First-principles data

formula  space group  system  method  remark  result  observed
ZnMgNI  Pnma  at 300 K  r2SCAN  -  κ$_{lat}$ 2.6 W/m-K; lattice thermal conductivity without isotope scattering 2.7 W/m-K; κ$_L$ at 100 nm grain size 2.1 W/m-K; lattice component of thermal diffusivity 1.6 mm²/s; isochoric volumetric heat capacity 1.68 MJ/(m³ K); anharmonic phonon linewidth as a percentage of phonon frequency (weighted by heat capacity) 2.7  -
ZnBeSe2  Pna21  at 600 K  r2SCAN  -  κ$_{lat}$ 6.8 W/m-K; lattice thermal conductivity without isotope scattering 7.0 W/m-K; κ$_L$ at 100 nm grain size 3.8 W/m-K; lattice component of thermal diffusivity 3.4 mm²/s; isochoric volumetric heat capacity 2.02 MJ/(m³ K); anharmonic phonon linewidth as a percentage of phonon frequency (weighted by heat capacity) 1.7  -
hexagonal Tb3CuSiS7  P6_3  for T = 600 K  r2SCAN  -  κ$_{lat}$ (a axis) 1.1 W/m-K; phonon thermal conductivity along b 1.1 W/m-K; LTC along the c-axis 1.4 W/m-K  -
ordered In$_{0.5}$Ga$_{0.5}$N  Pmc2$_1$  at 300 K  r2SCAN  -  κ$_{lat}$ (a axis) 87 W/m-K; phonon thermal conductivity along b 63 W/m-K; LTC along the c-axis 70 W/m-K  -
Ba3Ge2B6O16  P-1  at 600 K  r2SCAN  -  κ$_{lat}$ (a axis) 1.4 W/m-K; phonon thermal conductivity along b 0.88 W/m-K; LTC along the c-axis 1.6 W/m-K  -
SnY$_2$Te$_4$  C2/m  at 300 K  r2SCAN+rVV10  -  κ$_{lat}$ 1.2 W/m-K; lattice thermal conductivity without isotope scattering 1.2 W/m-K; κ$_L$ at 100 nm grain size 0.89 W/m-K; lattice component of thermal diffusivity 1.0 mm²/s; isochoric volumetric heat capacity 1.15 MJ/(m³ K); anharmonic phonon linewidth as a percentage of phonon frequency (weighted by heat capacity) 3.1  -
Zn2SnSiAs4  I-4  at 600 K  r2SCAN  -  κ$_{lat}$ 6.8 W/m-K; lattice thermal conductivity without isotope scattering 6.9 W/m-K; κ$_L$ at 100 nm grain size 3.6 W/m-K; lattice component of thermal diffusivity 3.9 mm²/s; isochoric volumetric heat capacity 1.74 MJ/(m³ K); anharmonic phonon linewidth as a percentage of phonon frequency (weighted by heat capacity) 1.6  -
Ba$_2$YbB$_2$O$_6$Cl  P2$_1$/m  at 600 K  r2SCAN  -  κ$_{lat}$ 0.99 W/m-K; lattice thermal conductivity without isotope scattering 1.0 W/m-K; κ$_L$ at 100 nm grain size 0.90 W/m-K; lattice component of thermal diffusivity 0.43 mm²/s; isochoric volumetric heat capacity 2.32 MJ/(m³ K); anharmonic phonon linewidth as a percentage of phonon frequency (weighted by heat capacity) 7.3  -
Zn2Ga2O5  R3m  at 600 K  r2SCAN  -  κ$_{lat}$ (a axis) 5.1 W/m-K; phonon thermal conductivity along b 5.1 W/m-K; LTC along the c-axis 4.5 W/m-K  -
B-Ta$_2$O$_5$  C2/c  at 300 K  r2SCAN  -  κ$_{lat}$ 9.1 W/m-K; lattice thermal conductivity without isotope scattering 9.1 W/m-K; κ$_L$ at 100 nm grain size 5.8 W/m-K; lattice component of thermal diffusivity 3.5 mm²/s; isochoric volumetric heat capacity 2.58 MJ/(m³ K); anharmonic phonon linewidth as a percentage of phonon frequency (weighted by heat capacity) 1.7  Ta2O5 (phase not stated): thermal conductivity = 0.2 W/(m K) (thin film coating, photothermal displacement)
ordered Sn$_{0.75}$Ge$_{0.25}$S  Pm  at 300 K  r2SCAN+rVV10  -  κ$_{lat}$ (a axis) 1.6 W/m-K; phonon thermal conductivity along b 4.1 W/m-K; LTC along the c-axis 1.1 W/m-K  -
TiMn$_3$S$_6$  R3  at 600 K  r2SCAN  metallic, and in good metals electrons carry most of the heat; the lattice part leaves out scattering by electrons, so may be too high  κ$_{lat}$ 1.7 W/m-K; lattice thermal conductivity without isotope scattering 1.7 W/m-K; κ$_L$ at 100 nm grain size 1.5 W/m-K; lattice component of thermal diffusivity 0.76 mm²/s; isochoric volumetric heat capacity 2.21 MJ/(m³ K); anharmonic phonon linewidth as a percentage of phonon frequency (weighted by heat capacity) 6.6  -
In$_4$CdAs$_4$S  R3m  at 300 K  r2SCAN+rVV10  -  κ$_{lat}$ (a axis) 15 W/m-K; phonon thermal conductivity along b 15 W/m-K; LTC along the c-axis 12 W/m-K  -
InGa4Sb5  R3m  at 300 K  r2SCAN+rVV10  -  κ$_{lat}$ (a axis) 17 W/m-K; phonon thermal conductivity along b 17 W/m-K; LTC along the c-axis 11 W/m-K  Ga0.8In0.2Sb (alloy, F-43m): thermal conductivity = 0.068 W/(cm K) (polycrystal, 300 K)
Ta$_4$K$_2$O$_{11}$  R$\bar{3}$c  at 300 K  r2SCAN  -  κ$_{lat}$ 1.9 W/m-K; lattice thermal conductivity without isotope scattering 1.9 W/m-K; κ$_L$ at 100 nm grain size 1.7 W/m-K; lattice component of thermal diffusivity 0.75 mm²/s; isochoric volumetric heat capacity 2.56 MJ/(m³ K); anharmonic phonon linewidth as a percentage of phonon frequency (weighted by heat capacity) 4.8  -
CuCaN  P4$_2$/mmc  at 300 K  r2SCAN  -  κ$_{lat}$ 12 W/m-K; lattice thermal conductivity without isotope scattering 12 W/m-K; κ$_L$ at 100 nm grain size 9.2 W/m-K; lattice component of thermal diffusivity 5.0 mm²/s; isochoric volumetric heat capacity 2.32 MJ/(m³ K); anharmonic phonon linewidth as a percentage of phonon frequency (weighted by heat capacity) 1.3  -